Calculated properties

ZrFeCo (Imma) by r²SCAN => shear modulus μ 67.9 GPa, Young's modulus of elasticity 176 GPa, lateral contraction ratio ν 0.30, calculated density 7.89 g cm⁻³, bulk modulus B 146 GPa, universal anisotropy index A^U 0.27